Computed values

Task: estimate the r²SCAN result for the (100) surface plane of Mo6N7 (Fm-3m, No. 225).
Answer: surface energy γ 1.82 J/m^2

Task: estimate the G0W0 from r²SCAN result for spinel Ni2GeO4 (start: r²SCAN).
Answer: r2SCAN+G0W0 band gap 3.67 eV, minimum spin-conserving direct band gap (r2SCAN+G0W0) 3.67 eV, CBM spin splitting (G0W0, r²SCAN starting point) 0.00 eV and exchange splitting of the valence band maximum from G₀W₀ on top of r²SCAN 0.00 eV

Task: estimate the r²SCAN+rVV10 result for Ag2MgSn2Cl8 (C2).
Answer: net magnetic moment μ 0.00 Bohr magnetons per atom

Task: estimate the r²SCAN+rVV10 result for the (0001) surface plane of CsHf3Sn2Bi3 (P6/mmm, No. 191).
Answer: surface energy γ 0.25 J/m^2

Task: estimate the r²SCAN+rVV10 result for CsCu2ZnGe (P4/nmm, No. 129).
Answer: weighted surface energy of the Wulff shape 0.26 J/m^2, relative area of the most exposed facet family in the Wulff construction 70 %, flatness of the Wulff polyhedron 4.61 and elongation ratio of the Wulff shape 1

Task: estimate the r²SCAN+rVV10 result for CsIr4Ga2Si2 (I4/mmm, No. 139).
Answer: volume per atom 19.1 Å³ per atom

Task: estimate the r²SCAN result for Mg13Cu15Be5 (P3m1, No. 156).
Answer: D_calc 4.69 g/cm^3, ΔE vs. competing phases 27 meV/atom, cohesive energy 3.12 eV atom⁻¹ and Fermi-level density of states 0.30 per eV per atom

Q: What does r²SCAN+D4 give for LiOH·H2O (Ima2)?
A: The G-modulus is 17 GPa and the elastic modulus is 45 GPa.

Q: What does r²SCAN give for La3Tl2 (P4/mbm)?
A: The bulk modulus B0 is 47 GPa.

Task: estimate the r²SCAN result for Mg8Rh3IrCu12 (R-3m, No. 166).
Answer: D_calc 6.98 g/cm^3, ΔE vs. competing phases 11 meV/atom, cohesive energy 3.71 eV atom⁻¹ and Fermi-level density of states 0.41 per eV per atom

Task: estimate the r²SCAN result for LiLa3CdO6 (R-3c, No. 167).
Answer: D_calc 7.03 g/cm^3 and cohesive energy 5.86 eV atom⁻¹

Task: estimate the r²SCAN+rVV10 result for the (001) surface of HgV2O6 (Pbca).
Answer: valence band maximum below the vacuum level 7.86 eV

Task: estimate the r²SCAN+rVV10 result for the (111) surface plane of CaSnTe2 (P4/nmm, No. 129).
Answer: surface energy γ 0.42 J/m^2

Q: What does the study of a defect (r²SCAN, against HSE06's band edges) give for N on O's site in CaSiO3 (C2/c)?
A: The energy of formation of the defect with the Fermi energy at the gap centre, in the growth limit that favours it is 1.08 eV.

Task: estimate the r²SCAN result for Si9O4N6 (P21).
Answer: G-modulus 86 GPa and elastic modulus 210 GPa

Task: estimate the r²SCAN+rVV10 result for KGaGeSe4 (I-4, No. 82).
Answer: bulk modulus B0 21 GPa

Q: What does r²SCAN give for TiTa3S6 (P6322, No. 182)?
A: The net magnetic moment μ is 0.00 Bohr magnetons per atom.

Task: estimate the r²SCAN+rVV10 result for the (010) surface plane of Mg2ZnS3 (Cc, No. 9).
Answer: electron affinity Eea calculated with a semilocal XC functional 3.07 eV and semilocal ionization energy 6.66 eV

Q: What does r²SCAN+rVV10 give for K2W4O13 (P-3, No. 147)?
A: The volume per atom is 14.3 Å³ per atom.

Q: What does r²SCAN give for K2Pt (I4/mcm, No. 140)?
A: The D_calc is 4.76 g/cm^3, the cohesive energy is 2.47 eV atom⁻¹ and the Fermi-level density of states is 0.42 per eV per atom.

Q: What does r²SCAN+rVV10 give for Lu2BiInS6 (C2/m, No. 12)?
A: The volume per atom is 25.2 Å³ per atom.

Task: estimate the r²SCANh result for Ag7MnHfV7F48 (C2/m, No. 12).
Answer: E_f -2.69 eV atom⁻¹

Q: What does r²SCAN+rVV10 give for orthorhombic LaInO3?
A: The calculated band-gap energy is 3.32 eV.

Task: estimate the GW (G0W0 from r²SCAN) result for RbIrSe2 (R-3m) (start: r²SCAN).
Answer: calculated band-gap energy 1.81 eV